Computed values

Formula	Theory	Remark	E_seg relative to the most stable bulk Mo site (negative = bound) [eV]
manganese diffusing along a symmetric Σ3 (111)[1-10] tilt grain boundary in BCC molybdenum	RPBE	the same calculation in r2SCAN missed its lab check	-0.83